Task: estimate the r²SCAN result for an O atom (bonded to 1 In and 2 Zn; 3.26 Å from the defect) at an O vacancy holding one H (charge +1; as H on metal; the missing O was bonded to 1 In, 1 Ga and 1 Zn; nearest metals Zn at 1.8 Å, Ga at 2.2 Å, In at 2.2 Å, Ga at 3.2 Å and Zn at 3.7 Å) in low-density non-crystalline InGaZnO4 (mass density 4.75 g/cm³) (remark: such values missed their lab check; a learned potential made the glass).
Answer: ¹⁷O C_Q 5.68 MHz and quadrupole asymmetry parameter η 0.37

Task: estimate the RPBE//r2SCAN+rVV10 result for the etch step (*O)3SiF + H2(g) → (*O)2SiHF + *OH (H2 breaking the Si-O back bond) on α-cristobalite SiO2(101) with 4.9 single silanols per nm² (1.63 nm² cell) (remark: not checked against measurements).
Answer: pre-reaction adsorption energy (negative = favorable) 0.02 eV, product energy relative to the separated reactants 1.71 eV and product energy relative to the separated reactants at the best site found 1.09 eV

Task: estimate the r2SCAN+rVV10 result for the band of the skeletal bend at N bonded to two C, Hf and Ru (mixed with the rock of CH3 bonded to N; the higher in wavenumber of 2 such; 2 modes per cell) at the reacting site after the step Hf(NMe2)4 → Hf(NMe2)3* + NMe2* on clean Ru(0001) surface (1.0 nm² cell) (remark: such values missed their lab check in r2SCAN+rVV10; the product may have lower forms).
Answer: ω_harm (lowest mode of the band) 518 cm⁻¹ and harmonic wavenumber of the highest mode in the band 526 cm⁻¹